Computed values

With ωB97X-D3(BJ), we obtain for the gas-phase reaction MoOF4 + Si(OOH)(OSiH3)3 → Mo(OOSi(OSiH3)3)(OH)F4 (second reactant: a molecular model of a hydroperoxide; surface modeled: silica) (remark: the new group bends back onto the metal, which a surface may not allow) a H-O distance (broken bond, in the product) of 3.27 Å. Calculations on the transition state of the gas-phase reaction CoCp(CO) + Si(OOH)(OSiH3)3 → CoH(OOSi(OSiH3)3)Cp(CO) (singlet path; second reactant: a molecular model of a hydroperoxide; surface modeled: silica) with ωB97X-D3(BJ) yield a H-O distance (breaking bond) of 1.36 Å, a H-O Mayer bond order (breaking bond) of 0.30, a Co-H distance (forming bond) of 1.48 Å, a Co-H Mayer bond order (forming bond) of 0.59, a Co-O distance (forming bond) of 1.94 Å and a Co-O Mayer bond order (forming bond) of 0.50.